Calculated properties

When Ca3Sc4Bi4 (Immm) is calculated with DFT-r2SCAN, the net spin moment is 0.0 Bohr magnetons per atom.

We ran DFT-r2SCAN on hR24-WB3 and found that its net spin moment is 0.0 Bohr magnetons per atom.

We ran DFT-r2SCAN on TaMn2 (Fd-3m) and found that its net spin moment is 0.0 Bohr magnetons per atom.

We ran DFT-r2SCAN on AgMgAuGeTe4 (I-4) and found that its net spin moment is 0.0 Bohr magnetons per atom.

We ran PBE0 on Al6O3(PO4)4 (C2) and found that its net spin moment is 0.0 Bohr magnetons per atom.

When AlTi4Si2N8 (R3m) is calculated with DFT-PBEsol, the net spin moment is 0.0 Bohr magnetons per atom.

When Be2AlPN4 (I-4) is calculated with DFT-HSE06, the net spin moment is 0.0 Bohr magnetons per atom.

When DyInI3Br (P-1) is calculated with r²SCAN+rVV10 (remark: 4f moments left out), the net spin moment is 0.0 Bohr magnetons per atom.

We ran DFT-HSE06 on ordered Mg0.5Hg0.5O (R-3m) and found that its net spin moment is 0.0 Bohr magnetons per atom.

When Ti8C3N2 (C2/m) is calculated with DFT-r2SCAN, the net spin moment is 0.0 Bohr magnetons per atom.

We ran r²SCAN+rVV10 on Y2RhIrTe2 (I-42d) and found that its net spin moment is 0.0 Bohr magnetons per atom.

When Ba3BO4F (I4/mcm) is calculated with DFT-r2SCAN, the net spin moment is 0.0 Bohr magnetons per atom.

We ran DFT-r2SCAN on PdPtS2 (Pmna) and found that its net spin moment is 0.0 Bohr magnetons per atom.

We ran DFT-HSE06 on Na4Li12In4GeTe12 (I23) and found that its net spin moment is 0.0 Bohr magnetons per atom.

We ran DFT-r2SCAN on Y3Ge7 (C2/m) and found that its net spin moment is 0.0 Bohr magnetons per atom.

When Y4GaSe3 (Cmcm) is calculated with DFT-r2SCAN, the net spin moment is 0.0 Bohr magnetons per atom.

We ran r²SCAN+rVV10 on CsHgP (Cmcm) and found that its net spin moment is 0.0 Bohr magnetons per atom.

When MgTe (P6422) is calculated with r²SCAN+rVV10, the net spin moment is 0.0 Bohr magnetons per atom.

We ran DFT-r2SCAN on Lu5Y5Pt8Cu2Sn2Sb8 (I-4) and found that its net spin moment is 0.0 Bohr magnetons per atom.

When PtTeSe (R3m) is calculated with r²SCAN+rVV10, the net spin moment is 0.0 Bohr magnetons per atom.

We ran DFT-PBEsol on TaNi4H4 (I4/m) and found that its net spin moment is 0.0 Bohr magnetons per atom.

We ran DFT-r2SCAN on CsMgH3 (P63/mmc) and found that its net spin moment is 0.0 Bohr magnetons per atom.

We ran r²SCAN+rVV10 on SiP4SeCl2 (P-1) and found that its net spin moment is 0.0 Bohr magnetons per atom.

We ran DFT-r2SCAN on RbNi2F6 (Fd-3m) and found that its net spin moment is 0.3 Bohr magnetons per atom.

When 1T-TiSe2 is calculated with r²SCAN+D4, the net spin moment is 0.0 Bohr magnetons per atom.

When MgCr2O4 (Fd-3m) is calculated with r²SCAN+U, the net spin moment is 0.0 Bohr magnetons per atom.

When Cu2In3Sn (Fmm2) is calculated with DFT-r2SCAN, the net spin moment is 0.0 Bohr magnetons per atom.

When FeNbO4 (P21212) is calculated with r²SCAN+U, the net spin moment is 0.0 Bohr magnetons per atom.

We ran r²SCAN+rVV10 on Ba11AlAs9 (Iba2) and found that its net spin moment is 0.0 Bohr magnetons per atom.

We ran DFT-r2SCAN on MnRhTe (F-43m) and found that its net spin moment is 1.4 Bohr magnetons per atom.

When TlAlO2 (Ima2) is calculated with r²SCAN+rVV10, the net spin moment is 0.0 Bohr magnetons per atom.

When Tm5H4F11 (P-3m1) is calculated with DFT-r2SCAN (remark: 4f moments left out), the net spin moment is 0.0 Bohr magnetons per atom.